At the RPBE level, Cl diffusion along the Σ19 (331)[1-10] symmetric tilt grain boundary in fcc Cu (remark: the same calculation in r2SCAN missed its lab check) shows an Em of the substitutional Cl–Cu vacancy pair along [1-10] of 0.70 eV, an Em of the substitutional Cl–Cu vacancy pair along [11-6] of 0.84 eV, a diffusion barrier of the Cl interstitial or interstitialcy along [1-10] of 0.25 eV and a diffusion barrier of the Cl interstitial or interstitialcy along [11-6] of 0.82 eV.